compound  space group  case  measured  theory  calculated band-gap energy [eV]
PtNO2F6  Cmmm  at 6 GPa  -  rVV10  0.0
tetragonal cadmium selenide (CdSe)  P42/mnm, tetragonal  in the CdS lattice  unstrained CdSe (α, P63mc): band gap = 1.74 eV (298 K)  HSE06  2.0